Computed values

We ran r²SCAN on the barium–fluorine complex (Ba_{Hf}–F_{i}) in m-HfO2 (q = -3, 3-fold coordinated O site, host O–Hf bond lengths 2.04–2.14 Å) (remark: such values missed their lab check) and found that its initial-state O 1s BE shift vs. pristine bulk (one atom, 3.1 Å from defect center) is -0.93 eV, its initial-state O 1s BE shift vs. pristine bulk (one atom, 3.2 Å from defect center) is -0.89 eV, its initial-state O 1s BE shift vs. pristine bulk (one atom, 3.3 Å from defect center) is -0.77 eV, its initial-state O 1s BE shift vs. pristine bulk (one atom, 3.5 Å from defect center) is -0.76 eV, its initial-state O 1s BE shift vs. pristine bulk (one atom, 3.7 Å from defect center) is -0.59 eV and its initial-state chemical shift of the O 1s binding energy with respect to the defect-free host, averaged over 2 atoms located 4.0 Å from the center of the defect is -0.97 eV.